Calculated properties

Formula, System, Functional, Remark, Result
"bare tetragonal SrTiO3(001), TiO2-ended", "etch step *Ti + *OH + HBr(g) → *Ti-Br + H2O(g) (HBr turning OH into H2O, with its Br going to Ti; once the site has reacted with 1 HBr), 1.21 nm² cell", transition-state theory on ωB97M-V//r2SCAN+rVV10, not checked against measurements; a barrierless path may exist; the products lie above the transition state; the reference surface relaxed to a lower form, "log10 of the surface reaction rate constant in s⁻¹ at 25 °C, from the adsorbed state 9.4; log10 of the surface reaction rate constant in s⁻¹ at 250 °C, from the adsorbed state 10.9; log10 of the surface reaction rate constant in s⁻¹ at 600 °C, from the adsorbed state 11.7"
"Si0.5Ge0.5(100), with OH on each dimer's Si and H on its Ge, on alternate sides of the row", "etch step (*Ge)(*GeH)(*Si)Si(OH) + HF(g) + HF(g) → (*GeH)(*Si)SiF(OH) + *GeH + HF(g) (HF breaking the Si-Ge back bond, with a second HF as the proton's relay), at the Si that starts bonded to O at 1.66, Si at 2.36, Ge at 2.39 and Ge at 2.47 Å, whose 2.39 Å bond breaks, 1.22 nm² cell", transition-state theory on HSE06-D3(BJ)//r2SCAN+rVV10 with a ωB97M-V cluster correction, r2SCAN+rVV10 missed its lab check on barriers; one random arrangement of the alloy, "log10 k (k in s⁻¹, reaction from the adsorbed state, 25 °C) -17.8; log10 k (k in s⁻¹, reaction from the adsorbed state, 250 °C) -4.6; log10 k (k in s⁻¹, reaction from the adsorbed state, 600 °C) 2.4"